Magnéli phase V$_{4}$O$_{7}$, double counting: fixed, bands: r2scan, kelvin: 600, wavelength: 633 by r2SCAN+DMFT at 600 K with no U on the anions and a fixed double counting, paramagnetic, from the conductivity under 0.5 eV (remark: as a metal, which may be false) => DMFT plasma frequency from the optical conductivity below 0.5 eV 2.43 eV
Mn$_{2}$Co$_{3}$Al in Cmmm by r2SCAN+DMFT at 600 K with a fixed double counting, paramagnetic, from the conductivity under 0.5 eV => DMFT plasma frequency from the optical conductivity below 0.5 eV 3.68 eV
Ti8ON4 in P-4m2 by r2SCAN+DMFT at 600 K with no U on the anions, paramagnetic, from the conductivity under 0.5 eV => DMFT plasma frequency from the optical conductivity below 0.5 eV 3.96 eV
Fe10GaAl5 in I422 by r2SCAN+DMFT at 600 K with a fixed double counting, paramagnetic, from the conductivity under 0.5 eV => DMFT plasma frequency from the optical conductivity below 0.5 eV 3.59 eV
Zr2V3Fe in R-3m by r2SCAN+DMFT at 600 K with a fixed double counting, paramagnetic, from the conductivity under 0.5 eV => DMFT plasma frequency from the optical conductivity below 0.5 eV 4.25 eV
CoZr2Se4 in C2/m by r2SCAN+DMFT at 600 K with no U on the anions and a fixed double counting, paramagnetic, from the conductivity under 0.5 eV => DMFT plasma frequency from the optical conductivity below 0.5 eV 2.87 eV
Heusler Ni$_{2}$MnAl by r2SCAN+DMFT at 600 K with a fixed double counting, paramagnetic, from the conductivity under 0.5 eV => DMFT plasma frequency from the optical conductivity below 0.5 eV 4.36 eV
Tb$_{2}$Fe$_{14}$Ga$_{3}$C$_{2}$ in C2/m by r2SCAN+DMFT at 600 K with a fixed double counting, paramagnetic, from the conductivity under 0.5 eV => DMFT plasma frequency from the optical conductivity below 0.5 eV 3.95 eV